{"formula": "an O vacancy with added 2 F near the interface of amorphous Al2O3 on amorphous InGaZnO4", "case": "0.7 Å into the amorphous InGaZnO4 from interface 2", "xc": "HSE06", "remark": "one site in one model; a lower structure may be missing; not checked against measurements", "interstitial-F binding energy (positive if bound) relative to 2 separate F_i 6.3 Å into amorphous InGaZnO4, Fermi energy at the a-InGaZnO4 VBM [eV]": -0.07, "E_bind (>0 if bound) with respect to 2 separate F_i at 6.3 Å inside a-InGaZnO4, EF at the a-InGaZnO4 mid-gap [eV]": 2.55}